Simulation summary

N_O defect in amorphous InGaZnO4 with a low mass density of 5.24 g cm⁻³, O site, original bond lengths 1.83 Å (Ga), 1.98 Å (Zn), 2.05 Å (In) by hybrid DFT (HSE06) (remark: a learned potential made the glass; not checked against measurements, and a related check on crystals missed; a single hole may be bound too weakly; one site in one model) → donor ionization energy (0/+) 1.92 eV, (−/0) CTL below the CBM 0.93 eV, (0/+) CTL above the VBM 0.55 eV, acceptor ionization energy (−/0) 1.55 eV